First-principles data

formula, case, theory, Si dissolution enthalpy under solute-saturated conditions [eV], Si-induced volume change per dopant atom [Å3]
Zr2AlC MAX phase, dilute Si impurity, r2SCAN meta-GGA, 0.71, -4.3